## trigonal InAl₅N₆ (indium aluminum nitride) [P3m1], [11̄00]–[112̄0] shear strain: +1.8%
PET-MAD-S 1.6 (machine-learned potential) results
E_strained − E_unstrained: 1.261 meV/atom
shear stress component: 2.004 GPa

## cubic KLaTi₂O₆ (potassium lanthanum titanium oxide) [Fm3̄m]
PBE results
remark: without LO-TO splitting
ω_max(Γ): 804 1/cm

## orthorhombic MnSn₂O₅ (manganese tin oxide) [Cmcm]
PBE+U results
largest on-site spin moment: 4.610 Bohr magnetons

## trigonal HfSe₃TeZr [P3m1], under biaxial strain of -1.5% in the (0001) plane
rev-vdW-DF2 results
calculated band gap: 0.00 eV